DFT results

gaseous ReMe⁻, sextet, anion of: methylrhenium / ωB97X-D3(BJ) / Re-C distance 2.187 Å